r²SCAN+rVV10 with HSE06 band edges run on beta-GeS₂ in No. 14, chlorine replacing sulfur, Wyckoff site 4e at 0.22, 0.04, 0.38, growth conditions giving the lowest defect formation energy finished: formation energy at the VBM for charge state +1 = -0.80 eV, formation energy at the VBM for charge state 0 = 1.18 eV, formation energy at the VBM for charge state -1 = 3.56 eV
r²SCAN+rVV10 run on RhS4 in P21/c finished: mean atomic volume = 19.1 Å³/atom
r²SCAN+rVV10 run on EuTc2O8 in P-3m1 finished: magnetization = 0.47 T, spin polarization P at the Fermi energy = 96 %
HSE run on Ba2CrO3F in P4/nmm, (001) surface, ending in F over Ba, from the bulk band edges finished: electron affinity χ = -1.04 eV
r²SCAN with HSE06 band edges run on Pb₃ZrTi₂O₉ in No. 8, zirconium vacancy defect, under the most favorable growth conditions for the defect (remark: further charges may be stable) finished: formation energy at the VBM for charge state +1 = 4.12 eV, formation energy at the VBM for charge state 0 = 4.31 eV, formation energy at the VBM for charge state -1 = 5.01 eV, formation energy at the VBM for charge state -2 = 5.98 eV, formation energy at the VBM for charge state -4 = 6.71 eV
r²SCAN run on Cu₃Co(PO₄)₄ in No. 6, (001)-oriented surface, top layer O, then P and O (remark: The work function lies outside the usual range, so it may be wrong) finished: WF = 9.17 eV
r²SCAN run on Cu₄TiS₄ in No. 121, (102)-oriented surface, top layer Cu₄TiS₄, then Cu₄TiS₄ finished: energy of filled surface states above the top of the valence band = 0.38 eV, E_CBM − ESS (lowest unoccupied surface state) = 1.05 eV, mean of the two principal surface stresses (tension positive) = 0.3 N/m
HSE run on In₂Te₃ in No. 44, (110)-oriented surface, top layer Te, then In, from the bulk band edges finished: electron affinity χ = 4.54 eV